HSE06@PBE run on SnSiO4 (space group Pmn21) finished: theoretical band gap = 3.52 eV
revPBE+D3(BJ) run on Ag₂Cu₂TeO₆ (space group C2/m, monoclinic) finished: maximum spin magnetic moment on a single atom = 0.705 Bohr magnetons